Formula	System	Theory	Remark	Lowest principal value of the migration dipole tensor, P$_{saddle}$ − ⟨P$_{ground}$⟩ with the ground state averaged over its orientations (positive when it dilates the lattice) [eV]	Middle eigenvalue of ΔP = P$_{saddle}$ − ⟨P$_{ground}$ state⟩, with ⟨ ⟩ the average over orientations (positive for lattice expansion) [eV]	Highest principal value of the activation elastic dipole tensor (saddle point minus orientation-averaged ground state, positive for expansion) [eV]
theta-aluminum(III) oxide	$\mathrm{C_{i}}$ migration, path: the lowest for long-range travel along one line, charge -2	HSE06	not checked against measurements	-12.7	-2.4	3.3
rutile germanium(IV) oxide	$\mathrm{Ag_{i}}$ migration, path: the lowest for long-range travel along one line, charge +1	HSE06	a rival form or path lies close; not checked against measurements	-5.0	1.2	9.4